First-principles data

formula & case & functional & remark & result \\
\hline
CH$_3$CCCCH$_2$ adsorbed on the Mo (110) facet & - & RPBE//rev-vdW-DF2 & the same calculation in rev-vdW-DF2 missed its lab check & formation energy (against CH4(g) and H2(g)) 5.19 eV \\
amorphous InGaZnO4 of low density (5.24 g/cm³) & O atom (bonded to 2 Ga and 2 Zn; 3.33 Å from the defect) at interstitial H (charge +1; as a hydroxyl; nearest metals Ga at 2.4 Å, Zn at 2.7 Å, Zn at 2.9 Å, Zn at 2.9 Å and Ga at 3.1 Å) & DFT (r2SCAN) & not checked against measurements; a learned potential made the glass; without the cell's charged background, about 0.2 eV higher per unit of positive charge; with the core hole its sign may differ & initial-state O 1s binding-energy shift (relative to its element's mean in the defect-free film) 0.75 eV; initial-state O 1s binding-energy shift (relative to the same atom without the defect) 0.08 eV \\
NH$_2$/NH-terminated β-Si$_3$N$_4$(0001) with 6.0 NH$_2$ nm⁻² and 6.0 NH nm⁻² & C atom (in C4H8O; bonded to H, O and C, and to N of the surface) of reacted butanal (turned into C4H10NO (with NH2 from the slab, on Si)), surface coverage 0.67 nm⁻² & HSE06 ΔSCF on r2SCAN+rVV10 geometries & not checked against measurements; other products may be lower & core-level C 1s binding-energy shift (relative to C bonded to H, O and C in gaseous butanal) -2.28 eV \\
aqueous C6H4N3⁻ & singlet; ligand, in any protonation state: benzotriazole & ωB97M-V/SMD//B3LYP-D4 with no outer waters & - & intrinsic atomic orbital charge on the most negative donor atom -0.39 e \\
gas-phase reaction TaF4(OH) → TaF4 + OH & - & a collision-limit estimate on ωB97M-V//PBE0-D3(BJ) & not checked against measurements & log10 of an upper bound on the high-pressure rate constant in s⁻¹ (200 °C) -34.8; log10 of an upper bound on the high-pressure rate constant in s⁻¹ (300 °C) -25.7; log10 of an upper bound on the high-pressure rate constant in s⁻¹ (400 °C) -19.2 \\
amorphous oxide with a metal composition of In:Ga:Zn = 1:4:1 & In atom (bonded to 5 O at 2.03 to 2.27 Å) (the lower in coupling of 2 such), quenched sample no. 2, free of defects & r2SCAN with semicore states & such values missed their lab check, which had only other elements; a learned potential made the glass & quadrupole coupling C_Q of ¹¹⁵In -321 MHz \\
single gas-phase pair of neutral N and S atoms & positive sign corresponds to δ+ on S, lowest electronic state obtained & scalar-relativistic r2SCAN & - & dipole moment (0.35 Å apart) -4.14 D; dipole moment (0.4 Å apart) -4.09 D; dipole moment (0.45 Å apart) -4.03 D; dipole moment (0.5 Å apart) -3.98 D; dipole moment (0.6 Å apart) -3.90 D; dipole moment (0.7 Å apart) -1.96 D \\
AlN(0001), with NH2 on three in four of the top Al atoms and NH3 on the rest & reaction Mo(MeCp)(CO)2(NO) → Mo(MeCp)(CO)(NO)* + CO (Mo(MeCp)(CO)2(NO) = dicarbonyl(methylcyclopentadienyl)(nitrosyl)molybdenum), 1.00 nm² cell & r2SCAN+rVV10 & not checked against measurements; the polar slab has an unscreened field & reaction energy (from the separated reactants to the adsorbed products) 0.51 eV; reaction energy (from the separated reactants to the separated products) 0.70 eV; desorption energy of the gaseous product 0.19 eV \\